tetragonal CaZn2WAs4 [I-42m, No. 121] was studied in r²SCAN (remark: without LO-TO splitting), where its maximum zone-center phonon frequency (no LO-TO splitting) equals 270 cm⁻¹.
Within AM05, WTa2Pt [P4/mmm] (on the lattice of WMo2Pt) is found to have a D(E) averaged from about 0.2 eV below to about 0.2 eV above EF of 1.067 states/eV per atom.